Mg4Ga2Bi intermetallic [I-4m2, tetragonal] | r2SCAN | occupation n_4s per Ga atom: 1.7 | EF-referenced center of mass of the occupied Ga 4s partial DOS: -6.04 eV | occupation n_4p per Ga atom: 3.1 | EF-referenced center of mass of the occupied Ga 4p partial DOS: -2.72 eV | occupation n_6s per Bi atom: 1.9 | EF-referenced center of mass of the occupied Bi 6s partial DOS: -11.31 eV
Ni2Pt4Cu5 intermetallic [P2/m, monoclinic] | r2SCAN | total magnetic moment per atom: 0.00 μ_B/atom
CaNiS2O8 [C2/m, monoclinic] | r2SCAN+U | total magnetic moment per atom: 0.00 μ_B/atom
NiRhPt2 intermetallic [P4/mmm, tetragonal] | r2SCAN | Ni magnetic moment: 1.03 μ_B | Rh magnetic moment: 0.51 μ_B | Pt magnetic moment: 0.23 μ_B
InGaSn2S5 (indium gallium tin sulfide) [Cmc21, orthorhombic] | r2SCAN+rVV10 | D_calc: 4.70 g/cm^3
ordered Cs0.5Rb1.5AuP [Pm, monoclinic] | r2SCAN+rVV10 | m*h (13° off [10−1]): 1.3 m_e | mh* along b: 1.9 m_e | m*h (11° off [101]): 2.7 m_e
Na2OsO4 (sodium osmium oxide) [P-62m, hexagonal] | r2SCAN | CBM effective mass: 14.00 m_e
Sr3LaAg4 intermetallic [P4/mmm, tetragonal] | r2SCAN | resistivity–mean free path product along the worst axis: 18.6 ×10⁻¹⁶ Ω m²
Na2CaIrCl8 (sodium calcium iridium chloride) [P2/m, monoclinic] | HSE06 | computed bandgap energy: 1.30 eV
TlCu4S3 [P4/mmm] | r2SCAN | mean net atomic charge of Tl from Bader analysis: 0.65 e | mean net atomic charge of Cu from Bader analysis: 0.52 e | mean net atomic charge of S from Bader analysis: -0.91 e
C13H18N2O [P21] | r2SCAN+rVV10 shifted to the HSE06 gap | index of refraction along b at a wavelength of 589 nm: 1.64 | refractive index na at 589 nm: 1.68 | index of refraction at 589 nm for light polarized perpendicular to the ab-plane: 1.76
ordered Ba0.5Sr0.5B6 [Fm-3m, cubic] | r2SCAN (remark: metallic, and in good metals electrons carry most of the heat) | Pugh's ratio B/G: 1.16 | longitudinal speed of sound: 9.14 km/s | transverse wave speed cT: 5.79 km/s | Debye-averaged speed of sound: 6.37 km/s | ΘD: 857 K | theoretical minimum κL: 2.4 W/(m K)